- Cr3Mo [Cmmm, No. 65], +2% uniaxial strain along [010]: PBEsol longest center-to-vertex distance in the Cr coordination polyhedron 3.006 Å, average strain perpendicular to the loading direction -0.585 %
- CrNbS4 [Cmmm, No. 65], -1% uniaxial strain along [001]: PBEsol longest center-to-vertex distance in the Cr coordination polyhedron 2.348 Å, average strain perpendicular to the loading direction 0.239 %
- cobalt(II) chromate [Cmcm, No. 63], +0.8% biaxial strain in the (010) plane: PBE longest center-to-vertex distance in the Cr coordination polyhedron 1.723 Å, relative change in the (010) interplanar spacing -0.655 %